First-principles data

We ran r²SCAN on Pb on Ge's site in diamond-cubic Ge in Fd-3m (neutral) and found that its Pb-Ge bond length (4 nearest Ge atoms) is 2.64 angstrom and its harmonic lead–germanium stretch constant for the 4 closest germanium atoms is 7.1 eV/Å².